When Cu<sub>3</sub>Ni<sub>4</sub> (R3) is calculated with r2SCAN, the density of states N(E) averaged over approximately E<sub>F</sub> ± 0.2 eV is 0.832 states/eV per atom, the spin polarization around the Fermi energy is -60.64 % and the largest single-site spin moment (m<sub>max</sub>) is 0.549 μ_B.